Calculated properties

* (101) tetragonal Ti2MoGa2 surface (P4/mbm), 12.1 Å thick: BEEF-vdW (remark: doubtful: it includes the strain energy of another functional's geometry) surface energy 2.00 J m-2
* tetragonal ScHf2NbO8 (I-4), neutral vacancy on the Hf sublattice (V_Hf) (4-fold site), calculated in a cell of 24 atoms: DSH calculated E_LUMO − E_HOMO 3.758 eV, total spin moment per cell 4 μB, max. atomic spin moment ms 0.872 μB